Simulation summary

orthorhombic Li5TiCl8 (Cmmm) | r²SCAN+U shifted to the HSE06 gap | direct optical absorption onset E_onset at 1 μm⁻¹: 4.55 eV | theoretical absorption onset energy minus bandgap: 1.63 eV | direct optical absorption onset E_onset at 10 μm⁻¹: 4.66 eV | α_direct at λ = 589 nm: 0.00 per μm | ideal PCE at 0.5 μm absorber thickness (direct transitions only): 0.0 %
orthorhombic Y6Pd2Ag (Immm) | DFT (r2SCAN) | real part of the dielectric constant at a wavelength of 633 nm: -3.8 | imaginary relative permittivity (2nk) at 633 nm: 18